DFT results

Compound & Space group & System & Method & Remark & ¹¹⁵In isotropic hyperfine constant [MHz] & Anisotropic ¹¹⁵In hyperfine interaction constant b (A∥ = a + 2b) [MHz] \\
\hline
bixbyite indium oxide & - & magnesium–vacancy defect pair (MgIn–VIn), charge -1, spin 1/2, on the In site with 6 O at a mean 2.18 Å and the In site with 6 O at a mean 2.19 Å, about C1 symmetry, nucleus: In with 6 O at 2.09 to 2.49 Å, 3.33 Å from the atom with the most spin & HSE06 & the isotropic part lacks core polarization & -31.6 & 1.07 \\
monoclinic IGZO & No. 10 & tin–vacancy defect pair (SnIn–VGa), Ga and Zn ordered in rows, charge -1, spin 1/2, on the In site with 6 O at a mean 2.19 Å, about C1 symmetry, nucleus: In with 6 O at 2.13 to 2.31 Å, 4.82 Å from the atom with the most spin & r2SCAN on HSE06 geometries & the isotropic part lacks core polarization & -7.00 & 0.20 \\
indium phosphide & - & phosphorus self-interstitial ($\mathrm{P_{i}}$), charge +2, spin 1/2, about C3v symmetry, nucleus: In with 4 P at 2.54 to 2.63 Å, 3.42 Å from the atom with the most spin, mean of 3 alike & r2SCAN on HSE06 geometries & this charge is never the stable one; the isotropic part lacks core polarization; in a test radical the isotropic part was over 25% off the all-electron value & 96.7 & 6.51 \\